First-principles data

Formula & Space group & Case & Theory & Quadrupole coupling eQVzz/h of ²⁷Al [MHz] & Field-gradient asymmetry η & Net spin on the atom (in its Voronoi cell) [electrons] & Net p spin on the atom (in its PAW sphere) [electrons] & Net d spin on the atom (in its PAW sphere) [electrons] \\
\hline
wurtzite aluminium nitride & P6$_{3}$mc & Zn$_\text{Al}$–C$_\text{N}$ center, charge -1, spin 1/2, about C3v symmetry, nucleus: Al with 4 N at 1.86 to 1.90 Å, 4.89 Å from the atom with the most spin, mean of 3 alike & HSE06 & -1.75 & 0.35 & 0.003 & 0.001 & 0.001 \\